With r2SCAN ΔSCF on r2SCAN+rVV10 geometries, we obtain for a surface Pd atom (bonded to 9 Pd, and to N of the adsorbate; 0.2 Å above the adsorbate-free surface's top heavy atom) beside reacted NF3 (split into F2N (on Pd) and F (on Pd)) on clean (111) surface of palladium (areal coverage of 0.95 per square nanometer) (remark: its lab check passed, but had no case like this; other products may be lower) a core-level Pd 3d5/2 binding energy (from the Fermi level, calibrated to one measured line) of 336.20 eV, a core-level Pd 3d5/2 binding-energy shift (relative to the substrate's own line) of 1.11 eV, an initial-state part of the Pd 3d5/2 shift (relative to the substrate's own line) of 0.74 eV and a final-state (screening) part of the Pd 3d5/2 shift (relative to the substrate's own line) of 0.37 eV.